First-principles data

## MnFe₅Pd₃Ni₃ [Cm], neutral nickel-site vacancy (VNi) (site 3 of 3), 36-atom supercell
vdW-DF2 results
electronic density of states near the Fermi level (within about 0.4 eV): 0.947 states/eV per atom
spin polarisation of the electronic states near the Fermi level: -23.61 %
M_tot per cell: 57.53 μ_B
largest on-site spin moment: 3.366 μ_B

## Ti₃AuC [Pm3̄m], neutral gold self-interstitial (Auᵢ), 40-atom supercell
OFR2 results
electronic density of states near the Fermi level (within about 0.4 eV): 0.733 states/eV per atom

## Cu₃AsS₄ [P4̄3m], palladium at the copper position (PdCu), with 16.7% palladium
vdW-DF3-opt2 results
electronic density of states near the Fermi level (within about 0.4 eV): 0.435 states/eV per atom

## ZrTi₂VS₈ [P1̄]
DFT (PBEsol) results
electronic density of states near the Fermi level (within about 0.4 eV): 0.403 states/eV per atom
spin polarisation of the electronic states near the Fermi level: 40.51 %
largest on-site spin moment: 0.761 μ_B